## tetragonal Zn3Ga4Ba (#123)
hybrid DFT (HSE06) results
calculated band gap: 0.00 eV

## rhombohedral AlY5Sb6 (#146)
HSEsol results
calculated band gap: 0.00 eV